When the reaction Hf(MeCp)2Me(OMe) → C14H19HfO* + H* (by C-H scission; Hf(MeCp)2Me(OMe) = methoxo(methyl)bis(methylcyclopentadienyl)hafnium) at a full inhibitor layer of (dimethylamino)trimethylsilane (bound by SiMe3(NMe2) → SiC5H14N* + ½ H2; 1.9 per nm²) on clean (0001) surface of ruthenium (1.57 nm² surface unit cell) is calculated with r2SCAN+rVV10 (remark: an unconfirmed saddle; the inhibitors move aside, over an unknown barrier), the reacting C-H distance at the transition state is 1.53 Å, the reacting H-Ru distance at the transition state is 1.64 Å and the reacting C-Ru distance at the transition state is 2.06 Å.